Compound & Case & Functional & Remark & 200 °C forward rate constant per site at unit coverages, log10(k/s⁻¹) & 300 °C forward rate constant per site at unit coverages, log10(k/s⁻¹) & 400 °C forward rate constant per site at unit coverages, log10(k/s⁻¹) \\
\hline
the reaction Ru(C6H6)(chd)* + O* → Ru(cyclo[CH2CHCHCHCHCH])(C6H6)* + OH* on Ru(0001) precovered with 7.5 O per nm² & 1.59 nm² cell, chd: 1,3-cyclohexadiene & harmonic transition-state theory on r²SCAN+rVV10//rev-vdW-DF2 & the same calculation in rev-vdW-DF2 missed its lab check on clean surfaces' barriers; may be too fast, as any rise to the separated fragments isn't counted & -2.1 & 0.6 & 2.5 \\